Computed values

| compound | space group | system | theory | result |
|---|---|---|---|---|
| monoclinic KRuO₃ | P2₁/c | (001) biaxial strain, ε = +0.5% | r²SCAN | magnetic moment 0.2 μB/atom |
| Nb2SiC | P63/mmc | +2% biaxial strain in the (0001) plane | OFR2 | density of states N(E) averaged over approximately EF ± 0.2 eV 0.330 states/eV per atom; E_strain 8.261 meV per atom; mean biaxial stress (tension positive) 5.204 GPa |